* tetragonal Ni12P5 [I4/m, no. 87]: DFT (r2SCAN) magnetic moment 0.00 μB/atom
* K2MnIrO6 [R3]: DFT (r2SCAN) magnetic moment 0.00 μB/atom